DFT-PBEsol run on PtPdGeSi (space group Pmn21), +1% uniaxial strain along [001] finished: lattice constant a = 3.551 Å, lattice constant b = 5.688 Å, lattice constant c = 6.110 Å, density = 10.82 g/cm³, mean distance to the nearest neighbour = 2.449 Å, shortest distance from Pd to its first shell of neighbours = 2.480 Å
DFT-PBEsol run on trigonal In₃Al₂BN₆ (space group P31m) finished: theoretical smallest direct gap = 0.833 eV
SevenNet-l3i5 (machine-learned potential) run on MgZn3O4 (space group I-42m), +3% biaxial strain in the (001) plane, other dimensions held finished: energy relative to the unstrained cell = 17.42 meV/atom, mean in-plane stress, positive in tension = 7.059 GPa
DFT (LDA) run on trigonal TiSSe (space group P3̄m1) (remark: doubtful: it includes the strain energy of another functional's geometry) finished: energy of formation = -1.31 eV per atom